Calculated properties

Formula  Space group  Method  avg. NN distance at the Ag site (11 neighbors) [angstrom]
Ag4In3Sn3  P2/c, monoclinic  DFT (r2SCAN)  3.159
Mg2AgAu3Zn10  Cm, monoclinic  DFT (r2SCAN)  2.767
ordered Ag2In0.5Ga2.5  Cm, monoclinic  DFT (PBEsol)  2.856